Calculated properties

At the r²SCAN level, Co2Si-type Sr2Ge (at a temperature of 600 K) shows a wavenumber below which modes carry 50% of the heat in a polycrystal with 100 nm grains of 43 1/cm and a wavenumber below which modes carry 90% of the heat in a polycrystal with 100 nm grains of 117 1/cm.